Computed values

crystal & symmetry & method & Eu(II) 5d level depth ΔE below the host CB edge [eV] \\
\hline
cubic K₄Ca(CN₂)₃ & Im3̄m & r²SCAN+U, at the excited state's structure & 0.98 \\